Simulation summary

Crystal & Symmetry & System & Functional & Remark & net unpaired spin inside the atomic Voronoi polyhedron [electrons] \\
\hline
4H-silicon carbide & No. 186 & beryllium-for-silicon substitution next to a chlorine-for-carbon substitution, 4H polytype, charge 0, spin 1/2, on the hexagonal site of C and the quasi-cubic site of Si, about C1 symmetry, nucleus: Cl with 3 Si at 2.21 to 2.50 Å and 1 Be at 2.23 Å, part of the defect, 2.5 Å from the atom with the most spin & DD-PBE0 on HSE06 geometries & - & 0.020 \\
monoclinic zirconia & - & titanium-for-zirconium substitution next to the oxygen self-interstitial, charge +1, spin 1/2, about C1 symmetry, nucleus: Ti with 7 O at 1.87 to 2.35 Å, part of the defect, 2.98 Å from the atom with the most spin & PBEsol on HSE06 geometries & - & -0.005 \\
polar orthorhombic hafnium oxide & No. 29 & scandium-for-hafnium substitution next to a tantalum-for-hafnium substitution, charge -1, spin 1/2, about C1 symmetry, nucleus: Ta with 7 O at 1.98 to 2.33 Å, part of the defect and with the most spin & DD-PBE0 on HSE06 geometries & the electron may be partly the host's own & 0.702 \\
HZO & No. 7 & chromium-for-hafnium substitution, polar orthorhombic phase, Hf and Zr in alternate (001) planes, charge -1, spin 3/2, about C1 symmetry, nucleus: Cr with 6 O at 1.94 to 2.21 Å, part of the defect and with the most spin & r2SCAN on HSE06 geometries & - & 2.848 \\
diamond cubic silicon & - & substitutional bismuth next to substitutional selenium, charge 0, spin 1/2, about C3v symmetry, nucleus: Si with 4 Si at 2.36 Å, 4.45 Å from the atom with the most spin, mean of 3 alike & PBEsol on HSE06 geometries & probably depends on the cell's size & 0.002 \\